{"compound": "Al2InP2As", "space_group": "Imm2, #44", "method": "HSE06@PBE", "calculated minimum vertical band gap [eV]": 1.875}